{"formula": "Mo1 O12 W3", "sg": "Amm2, orthorhombic", "case": "uniaxial strain ∥ [100]: -3%, transverse dimensions constant", "xc": "PBEsol", "mean nearest-neighbour distance [Å]": 1.812, "distance from oxygen to the closest atom in its first coordination shell [Å]": 1.726, "largest O–ligand distance in the first coordination shell [Å]": 1.880}
{"formula": "Mn4 Se1 Te3", "sg": "Pm-3m, cubic", "case": "using the Ca₄Te₃Se cell parameters", "xc": "PBEsol", "mean nearest-neighbour distance [Å]": 3.102, "mean distance d_avg of the 6 nearest atoms from the Mn site [Å]": 3.102}
{"formula": "Mo2 S1 Se3", "case": "free-standing 2D crystal, +2% in-plane uniaxial strain perpendicular to the shortest lattice vector, other dimensions fixed", "xc": "PBEsol", "mean nearest-neighbour distance [Å]": 2.458, "thickness excluding van der Waals radii [Å]": 3.355, "distance from selenium to the closest atom in its first coordination shell [Å]": 2.512, "largest Se–ligand distance in the first coordination shell [Å]": 2.538}
{"formula": "Hf1 O9 Sr3 Ti2", "sg": "P4/mmm, tetragonal", "case": "+1% biaxial strain in (100), no Poisson relaxation", "xc": "r²SCAN", "mean nearest-neighbour distance [Å]": 2.140, "distance from hafnium to the closest atom in its first coordination shell [Å]": 1.997, "largest Hf–ligand distance in the first coordination shell [Å]": 2.103}
{"formula": "C1 N3 Ti4", "sg": "Pmmm, orthorhombic", "case": "-3% biaxial strain in (010), no Poisson relaxation", "xc": "LDA", "mean nearest-neighbour distance [Å]": 2.037, "distance from carbon to the closest atom in its first coordination shell [Å]": 2.036, "largest C–ligand distance in the first coordination shell [Å]": 2.093}
{"formula": "In1 N6 Y5", "sg": "C2/m, monoclinic", "case": "using the Sc₅InN₆ cell parameters", "xc": "PBEsol", "mean nearest-neighbour distance [Å]": 2.240, "mean distance d_avg of the 6 nearest atoms from the Y site [Å]": 2.252}
{"formula": "La1 O6 Y3", "sg": "R3, rhombohedral", "case": "+2.4% biaxial strain in (0001), no Poisson relaxation", "xc": "PBEsol", "mean nearest-neighbour distance [Å]": 2.285, "distance from yttrium to the closest atom in its first coordination shell [Å]": 2.265, "largest Y–ligand distance in the first coordination shell [Å]": 2.351}
{"formula": "Mo1 S1 Se1", "case": "free-standing 2D crystal, uniaxial strain εyy = +2%, y in-plane and ⊥ shortest lattice vector", "xc": "PBEsol", "mean nearest-neighbour distance [Å]": 2.435, "thickness excluding van der Waals radii [Å]": 3.206, "distance from sulfur to the closest atom in its first coordination shell [Å]": 2.398, "largest S–ligand distance in the first coordination shell [Å]": 2.413, "in-plane strain perpendicular to the loading direction [%]": -0.415}
{"formula": "Mo1 Se4 Sn1", "sg": "P-6m2, hexagonal", "case": "+2.25% biaxial strain in (0001), no Poisson relaxation", "xc": "rev-vdW-DF2", "mean nearest-neighbour distance [Å]": 2.674, "distance from molybdenum to the closest atom in its first coordination shell [Å]": 2.614, "largest Mo–ligand distance in the first coordination shell [Å]": 2.614}
{"formula": "Pd1 S1 Se1", "sg": "P2₁/c, monoclinic", "case": "[010]–[100] shear strain: +1.5%", "xc": "PBEsol", "mean nearest-neighbour distance [Å]": 2.277, "distance from sulfur to the closest atom in its first coordination shell [Å]": 2.114, "largest S–ligand distance in the first coordination shell [Å]": 2.340}
{"formula": "Ni3 Pt1 Si4", "sg": "Pm, monoclinic", "case": "+1% biaxial strain in (001), no Poisson relaxation", "xc": "PBEsol", "mean nearest-neighbour distance [Å]": 2.312, "distance from nickel to the closest atom in its first coordination shell [Å]": 2.252, "largest Ni–ligand distance in the first coordination shell [Å]": 2.775}
{"formula": "FeB-type ZrSi", "case": "[010]–[100] shear strain: +3.38%", "xc": "PBEsol", "mean nearest-neighbour distance [Å]": 2.559, "distance from zirconium to the closest atom in its first coordination shell [Å]": 2.675, "largest Zr–ligand distance in the first coordination shell [Å]": 2.903}
{"formula": "B2 Co1 Fe1", "sg": "Pmn2₁, orthorhombic", "case": "uniaxial strain ∥ [010]: +3%, transverse dimensions constant", "xc": "PBEsol", "mean nearest-neighbour distance [Å]": 1.959, "distance from iron to the closest atom in its first coordination shell [Å]": 2.123, "largest Fe–ligand distance in the first coordination shell [Å]": 2.160}
{"formula": "Co1 Mn1 Ni1 Pt1", "sg": "Pmmm, orthorhombic", "case": "-2.25% biaxial strain in (100), no Poisson relaxation", "xc": "PBEsol", "mean nearest-neighbour distance [Å]": 2.518, "distance from platinum to the closest atom in its first coordination shell [Å]": 2.518, "largest Pt–ligand distance in the first coordination shell [Å]": 2.539}
{"formula": "Ru2Cu5Al5", "sg": "R3", "case": "+2% biaxial strain in the (0001) plane, other dimensions held", "xc": "PBE", "mean nearest-neighbour distance [Å]": 2.557, "distance from ruthenium to the closest atom in its first coordination shell [Å]": 2.518, "largest Ru–ligand distance in the first coordination shell [Å]": 2.800}
{"formula": "I1 In1", "case": "free-standing 2D crystal", "xc": "PBEsol", "mean nearest-neighbour distance [Å]": 3.165, "thickness excluding van der Waals radii [Å]": 3.478, "unit-cell edge length a [Å]": 4.767, "mean distance d_avg of the 5 nearest atoms from the In site [Å]": 3.341}